Computed values

Zr₂TiN₃ (space group P3̄m1), F-on-N substitution (next to 3 Ti and 3 Zr), 16.7% F by PBEsol => mean distance from the doped site to its 6 nearest neighbours 2.503 Å
ordered GeSe₀.₂₅S₀.₇₅ (space group Cm), C-on-Ge substitution (site 1 of 3), 1 in 16 by PBE => mean distance from the doped site to its 6 nearest neighbours 2.709 Å, change in volume per atom 10.54 %
NiO (space group R-3m), Sb substituting for Ni, 1 in 14 by PBEsol (remark: doubtful) => mean distance from the doped site to its 6 nearest neighbours 2.256 Å
ordered Ta₀.₂Nb₀.₈N (space group Amm2), F-on-N substitution (site 3 of 5), 20% F by PBEsol => mean distance from the doped site to its 6 nearest neighbours 2.572 Å, change in volume per atom 19.43 %
ScAl3N4 (space group Pm-3m), Si substituting for N (next to 6 Al), 1 in 16 by PBE => mean distance from the doped site to its 6 nearest neighbours 2.508 Å, change in volume per atom 10.00 %
ordered SnS₁.₅Se₀.₅ (space group R3̄m), Sb-on-Sn substitution (next to 6 S), 6.25% Sb by r²SCAN (remark: doubtful: the k-mesh, or the interpolation on it, may be too coarse) => mean distance from the doped site to its 6 nearest neighbours 2.577 Å, change in volume per atom -0.238 %
Cd₃SnTe₄ (space group P4/mmm), Sb-on-Sn substitution, 1 in 4 by r²SCAN (remark: doubtful: the cell's symmetry or starting geometry may have kept it from a lower structure) => mean distance from the doped site to its 6 nearest neighbours 3.070 Å
SnSe (space group I4/mmm), Al-on-Sn substitution, under +0.75% of biaxial strain in the (001) plane, 25% Al by rev-vdW-DF2 => mean distance from the doped site to its 6 nearest neighbours 2.823 Å, change in volume per atom -4.767 %
Mg₃H₄O₅ (space group P3̄m1), Sb-on-Mg substitution (site 1 of 2), 1 in 12 by r2SCAN+D3(BJ) (remark: doubtful: the result may have an error that comes from the set-up or the analysis) => mean distance from the doped site to its 6 nearest neighbours 2.354 Å
YSc₂AlN₄ (space group P2/m), Hf-on-Sc substitution (site 2 of 2), 1 in 8 by PBE => mean distance from the doped site to its 6 nearest neighbours 2.261 Å
K₃GaO₃ (space group C2/m), Ba-on-K substitution (6-fold site), 1 in 12 by PBEsol (remark: doubtful) => mean distance from the doped site to its 6 nearest neighbours 2.730 Å
Hf₂SSeTe₂ (space group P3m1), La-on-Hf substitution (site 2 of 4), 1 in 12 by PBE+D3(BJ) => mean distance from the doped site to its 6 nearest neighbours 3.241 Å, change in volume per atom 3.207 %
In3GaO6 (space group R3), W substituting for In (site 3 of 3), 1 in 12 by PBEsol (remark: doubtful) => mean distance from the doped site to its 6 nearest neighbours 2.045 Å
ordered KCl₀.₈Br₀.₂ (space group R3̄m), Sr-on-K substitution (site 2 of 3), 20% Sr by PBE (remark: doubtful) => mean distance from the doped site to its 6 nearest neighbours 3.305 Å, change in volume per atom -0.716 %
cubic perovskite CsCdF₃, In-on-Cd substitution, 1 in 8 by PBEsol (remark: doubtful) => mean distance from the doped site to its 6 nearest neighbours 2.162 Å
TaPbS₂ (space group P6₃/mmc), Nb-on-Ta substitution, 12.5% Nb by PBEsol => mean distance from the doped site to its 6 nearest neighbours 2.468 Å
ordered Hf₀.₈Zr₀.₂N (space group I4/mmm), Sn-on-Hf substitution (site 2 of 2), 25% Sn by PBEsol => mean distance from the doped site to its 6 nearest neighbours 2.632 Å, change in volume per atom 12.34 %
CaGe₂ (space group P3̄m1), Ti-on-Ca substitution, 1 in 9 by PBE => mean distance from the doped site to its 6 nearest neighbours 2.773 Å, change in volume per atom -2.019 %
Cu3N (space group Pm-3m), As substituting for N, 1 in 8 by PBEsol => mean distance from the doped site to its 6 nearest neighbours 2.387 Å, change in volume per atom 0.605 %
ScGeSbTe4 (space group R3m), Hg substituting for Sb, 1 in 4 by r2SCAN+rVV10 (remark: doubtful) => mean distance from the doped site to its 6 nearest neighbours 3.139 Å
MoN (space group P6₃/mmc), Sb-on-Mo substitution (site 2 of 2), 25% Sb by PBE => mean distance from the doped site to its 6 nearest neighbours 2.718 Å, change in volume per atom 16.27 %
ordered Hf₀.₂Zr₀.₈N (space group R3̄m), Sn-on-Zr substitution (site 1 of 2), 25% Sn by PBE => mean distance from the doped site to its 6 nearest neighbours 3.106 Å, change in volume per atom 16.30 %